Relaxed structures from a DFT study of CH3 adsorbed on Al/Sc-terminated Al3Sc(111) precovered with 10.3 Sc per nm²

They can include metastable forms and reference structures, such as a clean host or a free molecule. Learned potentials proposed many of the starting structures, and made any amorphous part.

A slab (Al48CH3Sc28), relaxed in rev-vdW-DF2 with the first 32 atoms held:
80
Lattice="11.5808 0 0 -5.7904 10.0292 0 0 0 25" pbc="T T F"
Sc 0 0 6
Al 2.895 0 6
Sc 5.79 0 6
Al 8.686 0 6
Al -1.448 2.507 6
Al 1.448 2.507 6
Al 4.343 2.507 6
Al 7.238 2.507 6
Sc -2.895 5.015 6
Al 0 5.015 6
Sc 2.895 5.015 6
Al 5.79 5.015 6
Al -4.343 7.522 6
Al -1.448 7.522 6
Al 1.448 7.522 6
Al 4.343 7.522 6
Al 1.448 0.836 8.364
Al 4.343 0.836 8.364
Al 7.238 0.836 8.364
Al 10.133 0.836 8.364
Sc 0 3.343 8.364
Al 2.895 3.343 8.364
Sc 5.79 3.343 8.364
Al 8.686 3.343 8.364
Al -1.448 5.85 8.364
Al 1.448 5.85 8.364
Al 4.343 5.85 8.364
Al 7.238 5.85 8.364
Sc -2.895 8.358 8.364
Al 0 8.358 8.364
Sc 2.895 8.358 8.364
Al 5.79 8.358 8.364
Al -0.002 1.675 10.744
Al 5.79 1.68 10.74
Sc 8.684 1.676 10.746
Al -1.448 4.182 10.742
Al 1.439 4.178 10.742
Al 4.339 4.174 10.743
Al 7.229 4.178 10.742
Al -2.901 6.696 10.74
Sc -0.007 6.692 10.749
Al 2.89 6.689 10.747
Sc 5.786 6.684 10.746
Al -4.344 9.196 10.741
Al -1.456 9.193 10.749
Al 1.452 9.193 10.73
Al 4.341 9.194 10.742
Sc 2.894 1.671 10.751
Sc 5.823 0.004 13.049
Sc 11.577 0.003 13.083
Al -1.421 2.543 13.115
Al 1.378 2.541 13.09
Al 4.379 2.517 13.128
Al 7.189 2.548 13.113
Al -0.018 4.978 13.11
Sc 2.881 5.004 13.072
Al 5.776 4.956 13.106
Sc 8.67 5.033 13.061
Al 1.489 7.543 13.113
Al 4.283 7.546 13.105
Al -4.308 7.557 13.088
Al -1.5 7.57 13.129
Al -2.88 9.989 13.135
Al 2.908 9.981 13.083
Sc 5.783 6.689 15.423
Sc 8.669 1.632 15.456
Sc 2.806 1.705 15.455
Sc 5.764 3.349 15.514
Sc -0.01 3.365 15.493
Sc -0.018 6.7 15.464
Sc -2.994 8.351 15.509
Sc 2.881 8.417 15.493
Sc 5.497 0.007 15.945
Sc 11.372 0.019 16.047
Sc 8.682 4.951 16.005
Sc 2.892 5.1 16.023
C 9.248 0.019 17.288
H 8.657 0.892 17.662
H 2.857 9.183 17.668
H 10.118 0.016 17.991

A slab (Al48CH3Sc28), relaxed in rev-vdW-DF2 with the first 32 atoms held:
80
Lattice="11.5808 0 0 -5.7904 10.0292 0 0 0 25" pbc="T T F"
Sc 0 0 6
Al 2.895 0 6
Sc 5.79 0 6
Al 8.686 0 6
Al -1.448 2.507 6
Al 1.448 2.507 6
Al 4.343 2.507 6
Al 7.238 2.507 6
Sc -2.895 5.015 6
Al 0 5.015 6
Sc 2.895 5.015 6
Al 5.79 5.015 6
Al -4.343 7.522 6
Al -1.448 7.522 6
Al 1.448 7.522 6
Al 4.343 7.522 6
Al 1.448 0.836 8.364
Al 4.343 0.836 8.364
Al 7.238 0.836 8.364
Al 10.133 0.836 8.364
Sc 0 3.343 8.364
Al 2.895 3.343 8.364
Sc 5.79 3.343 8.364
Al 8.686 3.343 8.364
Al -1.448 5.85 8.364
Al 1.448 5.85 8.364
Al 4.343 5.85 8.364
Al 7.238 5.85 8.364
Sc -2.895 8.358 8.364
Al 0 8.358 8.364
Sc 2.895 8.358 8.364
Al 5.79 8.358 8.364
Al -0.001 1.675 10.744
Al 5.79 1.68 10.741
Sc 8.685 1.677 10.746
Al -1.447 4.182 10.742
Al 1.44 4.178 10.742
Al 4.34 4.174 10.743
Al 7.229 4.179 10.742
Al -2.901 6.696 10.74
Sc -0.007 6.692 10.749
Al 2.889 6.689 10.747
Sc 5.785 6.684 10.747
Al -4.344 9.195 10.74
Al -1.456 9.193 10.75
Al 1.452 9.193 10.73
Al 4.342 9.194 10.742
Sc 2.894 1.671 10.751
Sc 5.824 0.003 13.049
Sc 11.577 0.002 13.082
Al -1.42 2.544 13.116
Al 1.38 2.54 13.089
Al 4.381 2.517 13.128
Al 7.19 2.547 13.113
Al -0.018 4.978 13.11
Sc 2.881 5.003 13.071
Al 5.776 4.956 13.107
Sc 8.669 5.033 13.06
Al 1.491 7.542 13.114
Al 4.284 7.545 13.107
Al -4.307 7.557 13.088
Al -1.498 7.569 13.129
Al -2.879 9.989 13.134
Al 2.908 9.982 13.083
Sc 5.787 6.69 15.424
Sc 8.672 1.633 15.457
Sc 2.808 1.705 15.454
Sc 5.768 3.349 15.514
Sc -0.004 3.364 15.493
Sc -0.016 6.7 15.464
Sc -2.991 8.352 15.509
Sc 2.882 8.421 15.494
Sc 5.505 0.005 15.944
Sc 11.378 0.018 16.046
Sc 8.687 4.953 16.004
Sc 2.894 5.107 16.02
C 9.257 0.025 17.291
H 8.662 0.896 17.664
H 2.873 9.187 17.674
H 10.129 0.028 17.992

A slab (Al48CH3Sc28), relaxed in rev-vdW-DF2 with the first 32 atoms held:
80
Lattice="11.5808 0 0 -5.7904 10.0292 0 0 0 25" pbc="T T F"
Sc 0 0 6
Al 2.895 0 6
Sc 5.79 0 6
Al 8.686 0 6
Al -1.448 2.507 6
Al 1.448 2.507 6
Al 4.343 2.507 6
Al 7.238 2.507 6
Sc -2.895 5.015 6
Al 0 5.015 6
Sc 2.895 5.015 6
Al 5.79 5.015 6
Al -4.343 7.522 6
Al -1.448 7.522 6
Al 1.448 7.522 6
Al 4.343 7.522 6
Al 1.448 0.836 8.364
Al 4.343 0.836 8.364
Al 7.238 0.836 8.364
Al 10.133 0.836 8.364
Sc 0 3.343 8.364
Al 2.895 3.343 8.364
Sc 5.79 3.343 8.364
Al 8.686 3.343 8.364
Al -1.448 5.85 8.364
Al 1.448 5.85 8.364
Al 4.343 5.85 8.364
Al 7.238 5.85 8.364
Sc -2.895 8.358 8.364
Al 0 8.358 8.364
Sc 2.895 8.358 8.364
Al 5.79 8.358 8.364
Al -0.002 1.677 10.743
Al 5.781 1.679 10.744
Sc 8.678 1.674 10.748
Al -1.445 4.176 10.738
Al 1.439 4.179 10.749
Al 4.346 4.181 10.74
Al 7.23 4.178 10.741
Al -2.896 6.692 10.744
Sc -0.002 6.684 10.748
Al 2.894 6.697 10.732
Sc 5.791 6.689 10.746
Al -4.346 9.197 10.743
Al -1.455 9.193 10.741
Al 1.441 9.194 10.745
Al 4.339 9.198 10.742
Sc 2.892 1.677 10.752
Sc 2.903 5.061 13.049
Sc 5.761 0.014 13.071
Sc 11.568 0.012 13.083
Al -1.406 2.539 13.087
Al 7.177 2.537 13.104
Al 1.419 2.552 13.135
Al 4.361 2.554 13.13
Al 0.006 4.956 13.126
Al 5.793 4.964 13.116
Sc 8.686 5.009 13.06
Al -4.306 7.543 13.118
Al -1.49 7.538 13.108
Al 1.476 7.568 13.115
Al 4.305 7.569 13.08
Al -2.911 9.963 13.089
Al 2.875 9.976 13.107
Sc 8.69 1.671 15.42
Sc 2.887 1.58 15.455
Sc -0.056 3.277 15.508
Sc 5.785 3.324 15.514
Sc 0.007 6.664 15.461
Sc 5.745 6.7 15.456
Sc 2.948 8.327 15.494
Sc -2.876 8.353 15.492
Sc 2.778 4.751 15.943
Sc 8.63 5.05 16.002
Sc 5.718 9.843 16.047
Sc 0.084 9.98 16.018
C 4.656 8.006 17.293
H 5.106 7.051 17.663
H 3.608 7.933 17.68
H 5.104 8.754 17.993
